{"formula": "Cu5Cr", "sg": "Cmmm, #65", "xc": "PBEsol", "formation energy [eV per atom]": 0.18}
{"formula": "Sn3AsO4F3", "sg": "R3, #146", "xc": "PBEsol", "formation energy [eV per atom]": -1.71}
{"formula": "hexagonal zinc metatitanate", "xc": "RPA@r²SCAN", "remark": "doubtful: it includes the strain energy of another functional's geometry", "formation energy [eV per atom]": -2.62, "expt.": "formation enthalpy -309.1 kcal/mol, or -2.681 eV/atom (298 K)"}
{"formula": "Al2Hf6PN", "sg": "C2/m, #12", "xc": "HSE06", "formation energy [eV per atom]": -0.86}
{"formula": "Zn2MgO3", "sg": "I-4m2, #119", "xc": "AM05", "formation energy [eV per atom]": -1.76}
{"formula": "Bi3RuFe2O9", "sg": "C2/m", "xc": "r²SCAN", "formation energy [eV per atom]": -1.20}
{"formula": "Cd2Hg2SeTe3", "sg": "P3m1, #156", "xc": "r²SCAN-L", "formation energy [eV per atom]": -0.33}
{"formula": "Ta3SiC", "sg": "Cmcm", "xc": "rVV10", "remark": "doubtful: it includes the strain energy of another functional's geometry", "formation energy [eV per atom]": -0.53}